Calculated properties

* Cs2Au2TiTe4 (space group C222, #21): HSE06 computed Eg (direct) 1.89 eV, computed band gap with SOC 1.31 eV, computed smallest same-k valence-to-conduction gap with SOC 1.88 eV